| crystal | symmetry | system | method | remark | result | lab value |
|---|---|---|---|---|---|---|
| ordered BaFeRhSb0.5As1.5 | C2 | - | DFT (LDA) | - | volume per atom 20.4 Å³ per atom | - |
| Sr2MnZnO2S2 | Cm | - | r²SCANh | - | magnetic moment 0.00 μB/atom | - |
| Ti2GaN | R3m | - | PET-OMAD-S (machine-learned potential) | - | E_f -1.33 eV per atom | - |
| BaPdZn2Ge | Imm2 | at 2 GPa | DFT-r2SCAN | - | volume per atom 20.8 Å³ per atom | - |
| RhAsS | P2_13 | - | DFT-PBEsol | - | theoretical band gap 1.21 eV | RhAsS (phase not stated): band gap 1.2 eV |
| Ba3NiO4 | R-3c | - | HSEsol | - | highest spin magnetic moment among all atomic sites 1.478 μB | - |
| Ta2Au | Fmmm | - | vdW-DF-cx | - | volume per atom 17.3 Å³ per atom | - |
| Pt6ZnSb | Fm-3m | - | SG4 | without LO-TO splitting | ω_max(Γ) 201 cm-1 | - |